r²SCAN+rVV10 gives Ta2NbReSe8 (tantalum niobium rhenium selenide) [Pmm2] a volume of 21.7 Å³/atom. PBEsol predicts that LuCu6Se8 (lutetium copper selenide) [Fm-3m] has a volume of 25.4 Å³/atom. optPBE-vdW predicts that Y3InN2 (yttrium indium nitride) [P63/mmc] has a volume of 19.2 Å³/atom. r2SCAN predicts that Na3GaI4 (sodium gallium iodide) [I4/mmm] (+1.5% [110] uniaxial strain) has a volume of 34.4 Å³/atom. HSE06 predicts that Li2Ba2SbBi [P-6m2] has a volume of 32.5 Å³/atom. r²SCAN+SOC gives Ba2PtCu [R3m] (-0.75% biaxial strain in the (0001) plane) a volume of 36.4 Å³/atom. r2SCAN gives Sr3MoO6 [P21/c] a volume of 14.8 Å³/atom. PET-OMat-S (machine-learned potential) gives Sr2CoB2O6 [C2/m] (biaxial ε∥ = -1.5%, (001) plane) a volume of 11.6 Å³/atom.